Computed values

| crystal | system | theory | result |
|---|---|---|---|
| Si(001)-(2×1):H surface, apart from the reacting sites | reaction PH2* + H* → PH* + H2(g) (elimination from an adsorbed fragment; the group's H leaves with the other site's H, and its P atom bonds to that site) at neighbouring atoms of two dimers in one row (Ge-PH2 and Ge-H), 2.36 nm² cell | r²SCAN+rVV10 | H-H distance at the transition state (a bond that the reaction forms) 0.76 Å; P-Ge distance at the transition state (a bond that the reaction forms) 4.77 Å; P-H distance at the transition state (a bond that the reaction breaks) 2.52 Å; Ge-H distance at the transition state (a bond that the reaction breaks) 2.65 Å; lower bound on the transition state's imaginary frequency 168 cm-1 |
| H/Si(001)-(2×1) with ε∥ = −3.0% | reaction H* + H* → H2(g) (recombinative desorption) at neighbouring atoms of two dimers in one row (Si-H and Si-H), 2.22 nm² cell | r²SCAN+rVV10 | H-H distance at the transition state (a bond that the reaction forms) 0.78 Å; Si-H distance at the transition state (a bond that the reaction breaks, shorter of two) 2.36 Å; Si-H distance at the transition state (a bond that the reaction breaks, longer of two) 2.39 Å; lower bound on the transition state's imaginary frequency 243 cm-1 |